Computed values

amorphous As₁₇Ge₅₀S₉Se₂₄ was studied in r²SCAN with HSE06's shift (remark: a learned potential made the glass; this method failed a lab check: Tauc gap, between like materials), where its computed E_g (Tauc) equals 0.545 eV.
Within r²SCAN with HSE06's shift, amorphous La₀.₈₂Hf₀.₁₈O₁.₅₉ (remark: a learned potential made the glass) is found to have a computed E_g (Tauc) of 5.04 eV and a refractive index n at λ = 633 nm of 2.077.
melt-quenched amorphous Hf₁₈.₁Al₈.₃Zr₈.₃O₆₅.₃ was studied in r²SCAN with HSE06's shift (remark: a learned potential made the glass), where its computed E_g (Tauc) equals 5.33 eV and its refractive index n at λ = 633 nm equals 2.045.
amorphous Pb₀.₄₈Ge₀.₁₇Te₀.₃₅O₁.₅₂ was studied in r²SCAN with HSE06's shift (remark: a learned potential made the glass), where its computed E_g (Tauc) equals 3.56 eV and its refractive index n at λ = 633 nm equals 2.139.
amorphous Hf₀.₇₂Mg₀.₂₃Nb₀.₀₅O₁.₇₉₅ was studied in r²SCAN with HSE06's shift (remark: a learned potential made the glass), where its computed E_g (Tauc) equals 4.83 eV and its refractive index n at λ = 633 nm equals 2.033.
Within r²SCAN with HSE06's shift, amorphous Ge31Se50S19 (remark: a learned potential made the glass; this method failed a lab check: Tauc gap, between like materials) is found to have a computed E_g (Tauc) of 1.68 eV.
Within r²SCAN with HSE06's shift, amorphous Nb36Hf34Zr30 oxide (remark: a learned potential made the glass) is found to have a computed E_g (Tauc) of 4.55 eV and a refractive index n at λ = 633 nm of 2.151.
Within r²SCAN with HSE06's shift, amorphous Zr₀.₅₄Hf₀.₃₈Lu₀.₀₈O₁.₉₆ (remark: a learned potential made the glass) is found to have a computed E_g (Tauc) of 5.21 eV and a refractive index n at λ = 633 nm of 2.138.
amorphous B₀.₆₃Si₀.₂Ba₀.₁₇O₁.₅₁₅ was studied in r²SCAN with HSE06's shift (remark: a learned potential made the glass), where its computed E_g (Tauc) equals 6.81 eV and its refractive index n at λ = 633 nm equals 1.569.
Within r²SCAN with HSE06's shift, amorphous Si₀.₉₅Al₀.₀₅OxNy (N/(N+O) = 0.37) (remark: a learned potential made the glass) is found to have a computed E_g (Tauc) of 4.76 eV and a refractive index n at λ = 633 nm of 1.682.
amorphous Si₀.₇₈B₀.₂₂OxNy (N/(N+O) = 0.21) was studied in r²SCAN with HSE06's shift (remark: a learned potential made the glass), where its computed E_g (Tauc) equals 5.44 eV and its refractive index n at λ = 633 nm equals 1.581.
amorphous Ti₀.₈₄Si₀.₁Ba₀.₀₆O₁.₉₄ was studied in r²SCAN with HSE06's shift (remark: a learned potential made the glass), where its computed E_g (Tauc) equals 4.09 eV and its refractive index n at λ = 633 nm equals 2.253.
Within r²SCAN with HSE06's shift, amorphous Ge₂₃Sb₁₂Se₆₅ (remark: a learned potential made the glass; this method failed a lab check: Tauc gap, between like materials) is found to have a computed E_g (Tauc) of 1.69 eV.
Within r²SCAN with HSE06's shift, amorphous Nb₀.₄₁Ti₀.₂₅Te₀.₃₄O₂.₂₀₅ (remark: a learned potential made the glass) is found to have a computed E_g (Tauc) of 3.86 eV and a refractive index n at λ = 633 nm of 2.229.
amorphous Sb25As5Te45S25 was studied in r²SCAN with HSE06's shift (remark: a learned potential made the glass; this method failed a lab check: Tauc gap, between like materials), where its computed E_g (Tauc) equals 0.785 eV.
amorphous Si₀.₇₇Li₀.₂₃O₁.₆₅₅ was studied in r²SCAN with HSE06's shift (remark: a learned potential made the glass), where its computed E_g (Tauc) equals 7.10 eV and its refractive index n at λ = 633 nm equals 1.510.
amorphous Ta₀.₇₂Si₀.₂₁Ti₀.₀₇O₂.₃₆ was studied in r²SCAN with HSE06's shift (remark: a learned potential made the glass), where its computed E_g (Tauc) equals 4.65 eV and its refractive index n at λ = 633 nm equals 1.973.
amorphous Ge₄₀S₈Se₅₂ was studied in r²SCAN with HSE06's shift (remark: a learned potential made the glass; this method failed a lab check: Tauc gap, between like materials), where its computed E_g (Tauc) equals 1.36 eV.
Within r²SCAN with HSE06's shift, amorphous Ta₀.₉Si₀.₁O₂.₄₅ (remark: a learned potential made the glass) is found to have a computed E_g (Tauc) of 4.75 eV and a refractive index n at λ = 633 nm of 2.048.
Within r²SCAN with HSE06's shift, amorphous Al56Hf34Nb10 oxide (remark: a learned potential made the glass) is found to have a computed E_g (Tauc) of 4.45 eV and a refractive index n at λ = 633 nm of 1.911.
amorphous Al₀.₆Hf₀.₂₉Y₀.₀₆Sr₀.₀₅O₁.₆₂ was studied in r²SCAN with HSE06's shift (remark: a learned potential made the glass), where its computed E_g (Tauc) equals 5.80 eV and its refractive index n at λ = 633 nm equals 1.835.
amorphous As₂₈Ge₃₇S₃₀Te₅ was studied in r²SCAN with HSE06's shift (remark: a learned potential made the glass; this method failed a lab check: Tauc gap, between like materials), where its computed E_g (Tauc) equals 0.807 eV.
Within r²SCAN with HSE06's shift, amorphous Zr₀.₇₃Y₀.₂₇OxNy (N/(N+O) = 0.24) (remark: a learned potential made the glass) is found to have a computed E_g (Tauc) of 3.50 eV and a refractive index n at λ = 633 nm of 2.308.
amorphous Ge₂₂Se₁₃Te₆₅ was studied in r²SCAN with HSE06's shift (remark: a learned potential made the glass; this method failed a lab check: Tauc gap, between like materials), where its computed E_g (Tauc) equals 0.669 eV.